* NaErCl4 in P2/c, No. 13, at 300 kelvin: r2SCAN+rVV10 lattice thermal conductivity within one 100 nm grain (a) 0.70 W/(m K), lattice thermal conductivity within one 100 nm grain (b) 0.72 W/(m K), lattice thermal conductivity within one 100 nm grain (c) 0.96 W/(m K)
* BaTa2O6 in P-31m, at 600 K: r²SCAN lattice thermal conductivity within one 100 nm grain (a) 1.9 W/(m K), lattice thermal conductivity within one 100 nm grain (b) 1.9 W/(m K), lattice thermal conductivity within one 100 nm grain (c) 0.91 W/(m K)